Simulation summary

## intermetallic VIr<sub>2</sub>Pt<sub>6</sub> (P-31m)
r2SCAN results
bulk modulus: 278 GPa

## Ge1 Hf1 O5 Sr1 (C2/c)
r2SCAN results
shear modulus: 49 GPa
Young's modulus: 129 GPa

## intermetallic Co<sub>5</sub>Ir (R-3m)
r2SCAN results
net moment: 0.00 μB per atom

## KNaBa7Al12O24Te (R3m)
r2SCAN results
computed band gap: 0.93 eV

## AgMg4In4SnTe12 (C2)
r2SCAN+rVV10 results
volume: 35.1 Å³ per atom

## langasite-type La<sub>3</sub>Ga<sub>5</sub>HfO<sub>14</sub>
HSE06 results
computed band gap: 5.58 eV

## C1 Li25 N23 Zr12 (Cm), point defect v<sub>N</sub><sup>0</sup>
r2SCAN results
change of the net moment by a vacancy: 0.00 μB

## copper indium iodide (CuInI<sub>2</sub>) (I-42d)
HSE06+D3 results
computed least direct gap: 2.31 eV
computed band gap with spin-orbit coupling: 1.75 eV
density: 5.77 g/cm³
energy above competing phases: 117 meV/atom